Task: estimate the r²SCAN+rVV10 result for C4H4N2 (Pnnm).
Answer: net magnetization 0.00 μB/atom

Q: What does r2SCAN give for KLi2Cu3As2 (R-3m)?
A: The elastic shear modulus is 19.5 GPa and the modulus of elasticity in tension is 47 GPa.

Task: estimate the AFQMC on cohesion (against r²SCAN) result for BiAlB2O6 (C2, monoclinic).
Answer: auxiliary-field quantum Monte Carlo correction to the cohesive energy -0.05 eV per atom

Task: estimate the diffusion Monte Carlo on cohesion (with LDA's fixed nodes, against r²SCAN) result for Si2C6H18S (C2/c, monoclinic).
Answer: DMC correction to the cohesive energy 0.03 eV per atom